Simulation summary

Compound & Space group & System & Functional & Remark & Result \\
\hline
ordered PbZnSe$_{1.5}$Te$_{0.5}$ & Cm, no. 8 & - & PET-OMAD-S (machine-learned potential) & - & volume 28 Å³/atom \\
AlAg$_{8}$ & I4/mmm, no. 139 & -1.5% (110) biaxial strain & HISS & - & computed band gap 0.0 eV \\
SiC & P3m1, no. 156 & -1.5% (11-20) biaxial strain & PET-OMAD-S (machine-learned potential) & - & energy relative to the unstrained cell 7.811 meV/atom; mean in-plane stress, positive in tension -8.230 GPa \\
CdLiSeI & R3m, no. 160 & - & r²SCAN-L & - & volume 30 Å³/atom \\
PbCaF$_{6}$ & Fm-3m, no. 225 & - & r²SCAN & - & volume 20 Å³/atom \\
CdCu$_{2}$SiS$_{2}$Te$_{2}$ & C2, no. 5 & - & r²SCAN+D3(BJ)-ATM & doubtful & mean electronic relative permittivity 8.728; long-wavelength refractive index (mean over directions) 2.954 \\
CuRhScSi & F-43m, no. 216 & constrained to the ScRhCuAl lattice & LDA (VWN) & - & computed band gap 0.0 eV \\
Zn$_{2}$RhBa & R-3m, no. 166 & - & r²SCAN & - & formation energy -0.4 eV/atom \\